Computed values

At the DFT-r2SCAN level, a Ta_{i} center in wurtzite GaN (spin magnetic moments of 1 and 0 μB in charge states +2 and +1, respectively, metastable in charge state +2) (remark: the same atoms are lower as another defect; this method missed its lab check) shows a trap level Et − Ev (+2/+1) of 1.42 eV and a trap depth Ec − Et (+2/+1) of 0.94 eV.